| crystal | system | theory | remark | log10 of the rate constant of crossing the barrier in s⁻¹ (100 °C) | log10 of the rate constant of crossing the barrier in s⁻¹ (200 °C) | log10 of the rate constant of crossing the barrier in s⁻¹ (300 °C) | log10 of the rate constant of crossing the barrier in s⁻¹ (400 °C) |
|---|---|---|---|---|---|---|---|
| W(110) clean surface | reaction WF5* → WF4* + F* (further dissociation; following WF6 → WF5* + F*; the grafted W is bonded to four W of the surface), 1.13 nm² supercell | transition-state theory on rev-vdW-DF2//r2SCAN+rVV10 | not checked against measurements | 8.9 | 9.6 | 10.0 | 10.3 |